DFT results

When Zn₅MgS₆ in P3m1 is calculated with PBE0@PBE, the calculated band-gap energy is 4.23 eV.

When InAgOTe in P3m1 (on the lattice of YAgOTe) is calculated with GGA-PBEsol, the calculated band-gap energy is 0.00 eV.